r2SCAN+rVV10 run on ordered ThSb0.5As0.25P0.25 [P2/m] finished: band centre from the Fermi level (filled shells, Sb 5p) = -2.69 eV, electrons per atom (filled shells, As 4s) = 1.4, band centre from the Fermi level (filled shells, As 4s) = -11.19 eV, electrons per atom (filled shells, As 4p) = 3.6, band centre from the Fermi level (filled shells, As 4p) = -3.35 eV, electrons per atom (filled shells, P 3p) = 3.6
r2SCAN+rVV10 run on BaInSe2 [P2_1/c] finished: band centre from the Fermi level (filled shells, Se 4p) = -2.97 eV
r2SCAN+rVV10 run on TiSnS3 [P2_1/m] finished: band centre from the Fermi level (filled shells, S 3p) = -3.70 eV
r2SCAN+rVV10 run on La6SiSb2Se3 [C2/m] finished: band centre from the Fermi level (filled shells, Sb 5s) = -9.12 eV, electrons per atom (filled shells, Sb 5p) = 3.7, band centre from the Fermi level (filled shells, Sb 5p) = -2.26 eV, electrons per atom (filled shells, Se 4p) = 4.5, band centre from the Fermi level (filled shells, Se 4p) = -4.08 eV
r2SCAN+rVV10 run on YScTe2 [P-3m1] finished: band centre from the Fermi level (filled shells, Te 5p) = -4.44 eV
r2SCAN+rVV10 run on La3AsP2 [I4/mmm] finished: band centre from the Fermi level (filled shells, As 4p) = -1.52 eV, electrons per atom (filled shells, P 3p) = 4.0, band centre from the Fermi level (filled shells, P 3p) = -1.53 eV
r2SCAN+U run on Rb5Np2Cl12 [P-1] finished: band centre from the Fermi level (filled shells, Cl 3p) = -2.57 eV
r2SCAN+rVV10 run on Sn4PSe3 [P2/c] finished: band centre from the Fermi level (filled shells, Se 4p) = -3.44 eV
r²SCAN run on Y4PSeS2 [P2/m] finished: band centre from the Fermi level (filled shells, S 3p) = -5.44 eV
r2SCAN+rVV10 run on Ag2GeTe4 [I-42m] finished: band centre from the Fermi level (filled shells, Te 5s) = -11.18 eV, electrons per atom (filled shells, Te 5p) = 4.3, band centre from the Fermi level (filled shells, Te 5p) = -2.61 eV
r2SCAN+rVV10 run on Na2Sn3Te6 [C2/m] finished: band centre from the Fermi level (filled shells, Te 5p) = -2.41 eV
r2SCAN+rVV10 run on Li2UTe3 [C2/m] finished: band centre from the Fermi level (filled shells, Te 5p) = -2.25 eV
r2SCAN+rVV10 run on La6SiSe3S2 [C2/m] finished: band centre from the Fermi level (filled shells, Se 4p) = -4.16 eV, electrons per atom (filled shells, S 3p) = 4.5, band centre from the Fermi level (filled shells, S 3p) = -4.62 eV
r2SCAN+rVV10 run on La6GeSb2Se3 [C2/m] finished: band centre from the Fermi level (filled shells, Se 4p) = -4.11 eV
r2SCAN+rVV10 run on La3MgBi5 [P6_3/mcm] finished: band centre from the Fermi level (filled shells, Bi 6p) = -2.06 eV
r2SCAN+rVV10 run on Ba4InP4 [P4_2/nmc] finished: band centre from the Fermi level (filled shells, P 3p) = -0.96 eV
r2SCAN+rVV10 run on TlCuZrTe2S [Cmcm] finished: band centre from the Fermi level (filled shells, S 3p) = -4.10 eV
r2SCAN+rVV10 run on Nb2PtSe2S4 [C2/m] finished: band centre from the Fermi level (filled shells, S 3p) = -3.54 eV
r2SCAN+rVV10 run on La4GeAs2 [I-42d] finished: band centre from the Fermi level (filled shells, Ge 4p) = -1.62 eV, electrons per atom (filled shells, As 4s) = 1.5, band centre from the Fermi level (filled shells, As 4s) = -10.60 eV, electrons per atom (filled shells, As 4p) = 3.7, band centre from the Fermi level (filled shells, As 4p) = -2.76 eV
r²SCAN run on ZrSiAs2 [Pm] finished: band centre from the Fermi level (filled shells, As 4p) = -3.67 eV
r2SCAN+rVV10 run on FeAlSb6 [C2/m] finished: band centre from the Fermi level (filled shells, Sb 5p) = -3.07 eV
r²SCAN run on Y6PdAs2Se3 [C2/m] finished: band centre from the Fermi level (filled shells, As 4p) = -3.16 eV, electrons per atom (filled shells, Se 4p) = 4.7, band centre from the Fermi level (filled shells, Se 4p) = -4.72 eV
r2SCAN+rVV10 run on La6P3TeSe2 [C2/m] finished: band centre from the Fermi level (filled shells, Te 5s) = -11.93 eV, electrons per atom (filled shells, Te 5p) = 4.4, band centre from the Fermi level (filled shells, Te 5p) = -3.65 eV, electrons per atom (filled shells, Se 4p) = 4.6, band centre from the Fermi level (filled shells, Se 4p) = -4.00 eV
r²SCAN run on Cs2Ce4Cu4S9 [C2/m] finished: band centre from the Fermi level (filled shells, Cu 3d) = -2.71 eV, electrons per atom (filled shells, S 3p) = 4.8, band centre from the Fermi level (filled shells, S 3p) = -3.80 eV
r²SCAN run on EuCuP [P6_3/mmc] finished: band centre from the Fermi level (filled shells, P 3p) = -3.39 eV
r²SCAN run on AgSn2GeSe4 [P2/m] finished: band centre from the Fermi level (filled shells, Ge 4s) = -7.29 eV, electrons per atom (filled shells, Ge 4p) = 1.9, electrons per atom (filled shells, Se 4p) = 4.5, band centre from the Fermi level (filled shells, Se 4p) = -3.34 eV
r²SCAN run on SC16 GaAs finished: band centre from the Fermi level (filled shells, As 4p) = -3.33 eV
r²SCAN run on Cu2InSe2S [Cc] finished: band centre from the Fermi level (filled shells, Se 4p) = -3.24 eV, electrons per atom (filled shells, S 3p) = 4.8, band centre from the Fermi level (filled shells, S 3p) = -3.71 eV
r²SCAN run on Lu2Mo2C3 [C2/m] finished: band centre from the Fermi level (filled shells, C 2p) = -3.84 eV
r2SCAN+rVV10 run on KTlAsSe3 [Pmmn] finished: band centre from the Fermi level (filled shells, As 4s) = -11.81 eV, electrons per atom (filled shells, As 4p) = 2.9, electrons per atom (filled shells, Se 4p) = 4.5, band centre from the Fermi level (filled shells, Se 4p) = -2.24 eV
r²SCAN run on Na3NpTi2S6 [C2/m] finished: band centre from the Fermi level (filled shells, S 3p) = -3.81 eV
r2SCAN+rVV10 run on ScCrTe4 [Imma] finished: band centre from the Fermi level (filled shells, Te 5p) = -2.21 eV